Compound, Space group, Functional, Remark, "Energy of mixing ΔE_mix (reference states: USSe and ZrSSe, both in space group Pnma) [meV atom⁻¹]"
S2Se2UZr, "Pmn21, #31", HSE06, doubtful: it includes the strain energy of another functional's geometry, 21.75